DFT results

Calculations on Ba3Sr3SnGeO2 (space group R-3m) with OFR2 (remark: doubtful: the cell and its end members may not have kept one structure) yield an energy of mixing from Ba3Sr3Sn2O2 and Ba3Sr3Ge2O2 in the R-3m structure of 3.357 meV/atom.